{"formula": "Ca2AuAg", "sg": "P4/mmm", "xc": "BLYP", "elastic stiffness constant C13 [GPa]": 33.17, "elastic stiffness constant C33 [GPa]": 69.76, "elastic stiffness constant C44 [GPa]": 25.98, "Poisson's ratio (Voigt–Reuss–Hill average)": 0.285, "speed of sound (longitudinal, polycrystalline) [km/s]": 3.491, "aggregate shear-wave velocity VS [km/s]": 1.914}
{"formula": "Mg2C", "sg": "Fm-3m", "case": "ε_biax = +1.5% in the (110) plane", "xc": "B3LYP", "computed minimum direct energy gap [eV]": 2.645}
{"formula": "Au2GaAlO4", "sg": "Pnnm", "xc": "PET-OMAD-S (machine-learned potential)", "minimum optical phonon frequency ω_min at the Γ point (imaginary modes negative) [1/cm]": 59.31, "mean κ_lat (T = 300 K) [W/m-K]": 21.54, "isotropic average of the lattice thermal conductivity tensor at room temperature in the absence of isotopic disorder [W/m-K]": 21.64}
{"formula": "Zr6GaGe", "sg": "P-6m2", "xc": "PET-OMat-S (machine-learned potential)", "remark": "without LO-TO splitting", "highest optical phonon frequency at Γ [1/cm]": 207}
{"formula": "WAlO4", "sg": "Cmmm", "case": "ε_biax = +2.4% in the (010) plane", "xc": "DFT-PBEsol", "minimum optical phonon frequency ω_min at the Γ point (imaginary modes negative) [1/cm]": 131.4}
{"formula": "Zn4Se3Te", "sg": "Pmm2", "xc": "PET-OMat-S (machine-learned potential)", "mean κ_lat (T = 300 K) [W/m-K]": 9.653, "isotropic average of the lattice thermal conductivity tensor at room temperature in the absence of isotopic disorder [W/m-K]": 9.998}
{"formula": "VAu2", "sg": "I4/mmm", "xc": "WC", "remark": "not the ground state", "computed band-gap energy [eV]": 0.0}
{"formula": "NaRb2TlF6", "sg": "R-3", "case": "ε_biax = -0.75% in the (0001) plane", "xc": "DD-r2SCANH", "computed band-gap energy [eV]": 9.0}
{"formula": "SrAlO3", "sg": "Pm-3m", "case": "+3% shear strain between [110] and [001]", "xc": "DFT-PBEsol", "mean density of states in a window of roughly ±0.2 eV centred on EF [states/eV per atom]": 0.747, "E_strain [meV per atom]": 1.956, "σ_shear [GPa]": 2.057}
{"formula": "Ti4STe7", "sg": "P3m1", "case": "in the Mo4STe7 lattice", "xc": "r2SCAN+rVV10", "remark": "without LO-TO splitting", "highest optical phonon frequency at Γ [1/cm]": 375}
{"formula": "In2Al2As3P", "sg": "R3m", "xc": "MS1", "formation energy [eV atom⁻¹]": -0.4}
{"formula": "CuAgAl2C2O2Cl8", "sg": "P1", "case": "+1.5% [010] uniaxial strain", "xc": "HSE06+BSE", "binding energy of the first direct exciton [eV]": 3.075, "lowest dipole-allowed exciton energy [eV]": 3.613}